formula & space group & case & method & remark & result & lab value \\
\hline
tetragonal O$_{3}$PbSn & P4mm, no. 99 & at a pressure of 4 GPa & DFT-HSE06 & doubtful: it includes the strain energy of another functional's geometry & enthalpy relative to the Pm-3m structure -19.11 meV/atom & - \\
trigonal NaO$_{4}$RbSe & P-3m1, no. 164 & - & optB88-vdW & - & electron effective mass 0.53 electron masses & - \\
B2 AlCo & - & - & RPBE & doubtful & mean Fermi velocity 2.764 10⁵ m/s & - \\
SSeV & - & nanosheet, at the lattice parameters of MoSSe & HSE03 & - & largest spin moment on one atom 1.222 μB & - \\
monoclinic Bi$_{2}$Ni$_{3}$Sn$_{2}$ & Cm, no. 8 & at a pressure of 9 GPa & DFT-PBEsol & - & volume 17.6 Å³ per atom & - \\
tetragonal HfO$_{6}$Pb$_{2}$Ti & P4/mmm, no. 123 & - & PBE0 & - & calculated band gap 3.53 eV & - \\
rhombohedral HfO$_{3}$Zn & R32, no. 155 & +2.25% axial strain along [0001] at fixed cross-section & PBE+U & - & hole mass (harmonic mean over directions) 2.019 m_e & - \\
hexagonal H$_{3}$LuO$_{3}$ & P6$_{3}$, no. 173 & - & TPSS & doubtful: the cell may not be fully relaxed & calculated band gap 4.15 eV & - \\
rhombohedral Al$_{2}$C$_{3}$Zr$_{5}$ & R-3m, no. 166 & - & DFT-PBEsol & - & lattice constant a 3.303 Å; lattice constant c 51.47 Å; density 5.596 g/cm³; mean distance to the nearest neighbour 2.425 Å; shortest distance from Zr to its first shell of neighbours 2.240 Å; longest distance from Zr to its first shell of neighbours 2.367 Å & - \\
tetragonal Mo$_{2}$Si$_{2}$Zr & I4/mmm, no. 139 & - & SevenNet-l3i5 (machine-learned potential) & - & bulk modulus 178 GPa & - \\
brannerite-type MnO$_{6}$V$_{2}$ & - & (010) biaxial strain, ε = -2% & DFT-PBEsol & - & longest distance from Mn to its first shell of neighbours 2.179 Å; strain normal to the (010) plane 1.318 % & - \\
wurtzite AsIn & P6$_{3}$mc, no. 186 & - & DFT (LDA) & - & bulk modulus 59 GPa & AsIn (zincblende, F-43m): bulk modulus 60 GPa \\